formula; system; functional; remark; decimal log of the ratio of uptake rates on TiN(100) and on SiO2 at 150 °C
bare TiN(100) versus amorphous SiO2 with 4.1 OH per nm²; "initial uptake of tricarbonyl(trimethylenemethane)ruthenium after the inhibitor aniline (100 Pa; a full layer wherever it stays), P_prec = 10 Pa"; transition-state theory on r2SCAN+rVV10 (no better than guessing on published processes); "this method missed its lab check on sticking probabilities; first steps on ideal surfaces, not a film's selectivity; one patch of a glass that a learned potential made; the reference surface relaxed to a lower form; the slab has a lower form; this approach missed its lab check on selectivity; uptake on TiN(100) is rough"; -48.8